Computed values

bare WC(0001), ending in W versus methylated amorphous SiO2 (a model of SiOCH), with 2.8 Si-CH3 and 1.4 OH per nm², initial uptake of bis(ethylcyclopentadienyl)ruthenium after the inhibitor aniline (100 Pa; a full layer wherever it stays), p_precursor = 10 Pa by transition-state theory on rev-vdW-DF2//r2SCAN+rVV10 (no better than guessing on published processes) (remark: this method missed its lab check on sticking probabilities; first steps on ideal surfaces, not a film's selectivity; one patch of a glass that a learned potential made; the slab may have a lower form; this approach missed its lab check on selectivity; uptake on SiOCH is rough; uptake on WC(0001) may be too high) -> log10 of the uptake rate on WC(0001) over that on SiOCH at 250 °C 8.2, log10 of the uptake rate on WC(0001) over that on SiOCH at 350 °C 6.2